First-principles data

Crystal & Space group & Case & measured & Functional & Result \\
\hline
BiBO$_3$ & P2$_1$/c & - & - & r2SCAN & bulk elastic modulus 62 GPa \\
Cu$_3$GaTe$_4$ & Pmn2$_1$ & - & - & r2SCAN+rVV10 & E$_f$ -0.18 eV per atom \\
CsAg$_5$S$_3$ & Pmma & - & - & r2SCAN & net magnetization 0.00 μ_B/atom \\
Ni$_3$Cu$_{13}$ & Amm2 & (010) face, non-spin-polarized & - & r2SCAN & surface formation energy 1.67 J m⁻² \\
CaTiO3 & R-3c & - & CaTiO3 (orthorhombic perovskite, Pnma): smallest direct gap = 3.5 eV (Gamma-Gamma, approximate); CaTiO3 (perovskite, Pnma): density = 4 g/cm³ (specific gravity) & B3LYP & calculated minimum direct band gap 4.13 eV; density 3.97 g/cc; formation energy with respect to competing phases 22 meV per atom \\
TlAlSiO$_4$ & P2$_1$/c & - & - & a fit to the RPA's screening (on r2SCAN's bands) & range-separation parameter μ 1.29 Å⁻¹ \\
Pd6Ag3Te & C2/m & - & - & r2SCAN & E$_f$ -0.14 eV per atom \\
LuRe$_2$ & P6$_3$/mmc & - & - & r2SCAN, from the optical spectrum & plasma frequency ω$_p$ of the free electrons 4.23 eV \\
β-CdC$_2$O$_4$ & - & - & - & an optimally tuned hybrid (PBE-based, with a spin-orbit correction) & calculated optimally tuned hybrid-functional separation between the lowest direct gap and the fundamental gap 0.08 eV \\
Ti2CuSi4 & Cmcm & - & - & PBEsol & e-ph-limited resistivity at 300 K, minimised over current direction 21.96 μΩ·cm; ρ$_{max}$/ρ$_{min}$ over crystal directions 3.84; electron-phonon resistivity at 77 K in the Ziman approximation 2.02 μΩ·cm; temperature coefficient of resistivity (TCR) due to electron-phonon scattering at 300 K 0.429 % per K; Drude relaxation time at 300 K 20.6 fs; PBEsol plasma energy 2.78 eV \\
anti-Ruddlesden–Popper Ca$_4$Bi$_2$O & - & - & - & Boltzmann equation in r2SCAN+rVV10 & mean relative phonon linewidth at 300 K (dispersion-corrected r2SCAN) 31.3 % \\
HfReSi & P-62m & - & - & the Boltzmann equation for a metal (r2SCAN, scaled by Ziman's formula, with PBEsol's spin-orbit correction) & electrical resistivity due to phonon scattering at 77 K in the Ziman approximation, using r2SCAN with any correction for spin-orbit interaction 7.47 μΩ·cm \\
ZnAl$_2$GeN$_4$ & Pmn2$_1$ & (210) face & - & r2SCAN+rVV10 & surface formation energy 2.35 J m⁻² \\
KBaPO$_4$ & Pnma & - & - & r2SCAN & maximum directional lattice thermal conductivity at 300 K from the Boltzmann transport equation with r2SCAN 1.24 W/mK \\
RbBaMn4As4 & P4/mmm & - & - & r2SCAN+DMFT at 600 K with no U on the anions and a fixed double counting, paramagnetic, from the conductivity under 0.5 eV & effective plasma frequency ω$_p$ from the DMFT optical spectral weight below 0.5 eV 1.92 eV \\
Mg2Pt3O8 & R-3m & - & - & r2SCAN & lattice thermal conductivity along the a axis at 300 K from the Boltzmann transport equation with r2SCAN 26.53 W/mK; BTE-calculated b-direction phonon thermal conductivity κ$_{ph}$ at 300 K in r2SCAN 26.53 W/mK; c-axis κ$_{lat}$ at 300 K from first-principles Boltzmann transport (r²SCAN) 11.95 W/mK; Λ at κ$_{cum}$/κ$_L$ = 0.5 (r2SCAN phonon BTE, 300 K) 80.0 nm; isotropic average of the lattice thermal conductivity tensor at 300 K without isotopic disorder (phonon Boltzmann equation, r2SCAN meta-GGA) 21.83 W/mK; Γ$_{4ph}$/Γ$_{total}$ of heat-carrying phonons at 300 K (r2SCAN, BTE) 5.8 % \\